First-principles data

At the r²SCAN level, Zn substituting for Al at the Σ5 (310)[001] symmetric tilt grain boundary in CsCl-type NiAl (3.86 solute atoms per nm²) shows a shortest Zn-Ni distance of 2.45 Å, a shortest Zn-Al distance of 2.46 Å, a shortest Zn-Zn distance of 2.86 Å, a Bader charge of the Zn solute of -0.17 e and an expansion normal to the boundary, relative to the clean one of -0.04 Å.